Simulation summary

We ran r2SCAN+rVV10 on monoclinic Sr₃Er₂UAs₆ [C2/m, monoclinic] and found that its m_e* along b is 17 m0, its electron effective mass in a direction tilted 2 degrees from the a axis is 21 m0 and its electron effective mass at 2° from the normal to the ab plane is 30 m0. When Sr2MgIr4Sb3 [P-4m2] is calculated with DFT (r2SCAN), the average interband ε₂ between 800 and 2500 nm is 29. When trigonal Ba₃Sc₂MoO₉ [P3̄m1, trigonal] is calculated with DFT (r2SCAN), the per-atom electron population of the occupied O(2p) states is 5.1 and the barycentre of the filled part of the O 2p band referenced to the valence band edge E_v is -1.92 eV. We ran DFT (r2SCAN) on orthorhombic Ca₂TlN [Cmcm, orthorhombic] and found that its g(E_F) is 0.30 per eV per atom.